Simulation summary

* InY₂ (P6₃/mmc), (101̄0) face, 4.6 Å thick: PBEsol nearest-neighbor distance averaged over all atoms 3.093 Å, slab thickness between the outermost nuclei 3.398 Å, minimum distance between any two atoms 2.977 Å
* high-temperature clinoenstatite (MgSiO₃) (C2/c): PBEsol calculated electronic band gap 4.6 eV [measured: MgSiO3 (enstatite, Pbca): band gap = 8.8 eV (300 K, normal-incidence specular reflectance)]
* W₂B (I4/mcm), (101) face, 5.4 Å thick: PET-MAD-S 1.6 (machine-learned potential) specific surface energy 3.6 J/m^2
* alpha-Hf, (101̄0) face, 8.2 Å thick: PET-OMat-S (machine-learned potential) specific surface energy 1.9 J/m^2